## BiMgIO₆ [P312, no. 149]
HSE06 results
computed band gap E_g: 3.03 eV

## BaTaRuAs₂ [I-4m2, no. 119]
r2SCAN results
CIELAB lightness: 68
a* (CIELAB colour): -1
CIELAB b*: -2
C*: 2